Calculated properties

At the r2SCAN on HSE06 geometries level, magnesium on the silicon site next to boron on the silicon site in low quartz (SiO2) (charge -2, spin 1/2, about C1 symmetry, nucleus: Mg with 4 O at 1.87 to 2.00 Å, part of the defect, 2.0 Å from the atom with the most spin) (remark: the isotropic part lacks core polarization) shows an isotropic ²⁵Mg hyperfine coupling a of 2.98 MHz and an axial ²⁵Mg hyperfine coupling b (A∥ = a + 2b) of -0.21 MHz.
According to HSE06 hybrid DFT, carbon on the oxygen site in periclase (MgO) (charge +2, spin 1, about C2v symmetry, nucleus: Mg with 6 O at 2.02 to 2.38 Å, 3.18 Å from the atom with the most spin, mean of 2 alike) (remark: this charge is never the stable one; the isotropic part lacks core polarization) has an isotropic ²⁵Mg hyperfine coupling a of -0.78 MHz and an axial ²⁵Mg hyperfine coupling b (A∥ = a + 2b) of -0.20 MHz.
According to PBEsol on HSE06 geometries, oxygen on the nitrogen site next to magnesium on the silicon site in beta-Si3N4 (charge 0, spin 1/2, on the N site with 3 Si at a mean 1.74 Å, about C1 symmetry, nucleus: Mg with 3 N at 1.91 to 2.00 Å and 1 O at 1.96 Å, part of the defect, 2.0 Å from the atom with the most spin) (remark: the isotropic part lacks core polarization) has an isotropic ²⁵Mg hyperfine coupling a of 2.40 MHz and an axial ²⁵Mg hyperfine coupling b (A∥ = a + 2b) of -0.14 MHz.
At the r2SCAN on HSE06 geometries level, interstitial hydrogen next to magnesium on the aluminum site in alpha-Al2O3 [R-3c, #167] (charge +1, spin 1/2, about C1 symmetry, nucleus: Mg with 6 O at 1.89 to 2.22 Å, part of the defect, 3.34 Å from the atom with the most spin) (remark: this charge is never the stable one; the isotropic part lacks core polarization) shows an isotropic ²⁵Mg hyperfine coupling a of 0.01 MHz and an axial ²⁵Mg hyperfine coupling b (A∥ = a + 2b) of -0.10 MHz.
According to r2SCAN on HSE06 geometries, Mg on Sn's site in rutile SnO2 [P42/mnm] (charge -1, spin 1/2, about Cs symmetry, nucleus: Mg with 6 O at 2.02 to 2.20 Å, part of the defect, 2.2 Å from the atom with the most spin) (remark: the isotropic part lacks core polarization) has an isotropic ²⁵Mg hyperfine coupling a of 1.59 MHz and an axial ²⁵Mg hyperfine coupling b (A∥ = a + 2b) of -0.16 MHz.
At the r2SCAN on HSE06 geometries level, a silicon vacancy next to magnesium on the silicon site in 4H-SiC (4H polytype, charge +1, spin 3/2, on the quasi-cubic site of Si and the quasi-cubic site of Si, about C1 symmetry, nucleus: Mg with 4 C at 2.10 to 2.49 Å, part of the defect, 3.6 Å from the atom with the most spin) (remark: a state with opposed spins is lower; the ground state is unsure; the isotropic part lacks core polarization) shows an isotropic ²⁵Mg hyperfine coupling a of 2.14 MHz and an axial ²⁵Mg hyperfine coupling b (A∥ = a + 2b) of -0.96 MHz.
At the DD-PBE0 on HSE06 geometries level, a gallium vacancy next to magnesium on the gallium site in alpha-GaN (charge -1, spin 3/2, about C1 symmetry, nucleus: Mg with 4 N at 2.01 to 2.06 Å, part of the defect, 2.01 Å from the atom with the most spin) (remark: the isotropic part lacks core polarization) shows an isotropic ²⁵Mg hyperfine coupling a of 1.20 MHz and an axial ²⁵Mg hyperfine coupling b (A∥ = a + 2b) of -0.14 MHz.
According to r2SCAN on HSE06 geometries, Mg on Si's site in diamond cubic Si [Fd-3m] (charge 0, spin 1, about C3v symmetry, nucleus: Mg with 4 Si at 2.49 to 2.61 Å, part of the defect, 2.58 Å from the atom with the most spin) (remark: the isotropic part lacks core polarization) has an isotropic ²⁵Mg hyperfine coupling a of 0.27 MHz and an axial ²⁵Mg hyperfine coupling b (A∥ = a + 2b) of 1.43 MHz.